The (110) facet of Mg2Sc2Co intermetallic (No. 139) (d_slab = 8.8 Å) was studied in r2SCAN, where its mean distance to the nearest neighbour equals 2.792 Å, its distance between the film's outermost nuclei equals 6.845 Å and its shortest distance between two atoms equals 2.523 Å.

The (11-20) facet of ordered Mg0.25Cd0.75S0.75Se0.25 (No. 156) (d_slab = 10.4 Å) was studied in HSE06, where its mean distance to the nearest neighbour equals 2.489 Å, its distance between the film's outermost nuclei equals 9.047 Å and its shortest distance between two atoms equals 2.372 Å.

The (110) surface of MnPdGa2 (P4/mmm) (7.9 Å film) was studied in PBEsol, where its mean distance to the nearest neighbour equals 2.580 Å, its distance between the film's outermost nuclei equals 6.209 Å and its shortest distance between two atoms equals 2.501 Å.

The (110) facet of Ta3MoSi2 (tantalum molybdenum silicide) (No. 42) (d_slab = 4.3 Å) was studied in r2SCAN, where its mean distance to the nearest neighbour equals 2.513 Å, its distance between the film's outermost nuclei equals 2.773 Å and its shortest distance between two atoms equals 2.424 Å.